Computed values

Cu1 Eu1 Ga2 Zn1 (I212121) / PET-OMat-S (machine-learned potential) / volume: 19.1 Å³ per atom
Au8 Bi1 In4 Sb3 (Fmm2) / r²SCAN / volume: 23.3 Å³ per atom